First-principles data

rutile GeO2, biaxially strained by +1.5% in the (001) plane; DFT-PBEsol; bulk modulus B 199 GPa [lab value: unstrained GeO2 (argutite, P42/mnm): bulk modulus 258 GPa (isothermal)]
cubic FeAg3 (Pm-3m, No. 221); PW91 (remark: not the ground state; doubtful: it includes the strain energy of another functional's geometry); enthalpy of mixing ΔH_mix with respect to pure Fm-3m silver and Fm-3m iron 320.9 meV atom⁻¹
tetragonal Na2HgO2 (I4/mmm, No. 139), biaxially strained by -3% in the (001) plane; DFT-r2SCAN; strain energy Es 10.38 meV atom⁻¹; mean biaxial stress (tension positive) -3.657 GPa
rhombohedral ScInN2 (R-3m, No. 166); PET-OMAD-S (machine-learned potential); elastic stiffness constant C44 82.30 GPa; ν_VRH 0.258; speed of sound (longitudinal, polycrystalline) 6.919 km/s; isotropic aggregate VS 3.951 km/s; elastic Debye temperature θD 573.5 K
GaN, biaxially strained by -1.5% in the (0001) plane; GFN1-xTB (tight binding); strain energy Es 4.027 meV atom⁻¹; mean biaxial stress (tension positive) -3.370 GPa
NiAs-type PtPb; DFT-PBEsol; elastic Debye temperature θD 181.7 K
tetragonal SrWO4; PET-OMAD-S (machine-learned potential); G_VRH 30.29 GPa; E_Hill 79.33 GPa; elastic stiffness constant C11 116.5 GPa; elastic stiffness constant C12 63.94 GPa; elastic stiffness constant C13 42.62 GPa; elastic stiffness constant C33 100.6 GPa
cubic K4H3Cl (Pm-3m, No. 221); DFT-PBEsol; CBM effective mass 0.52 m₀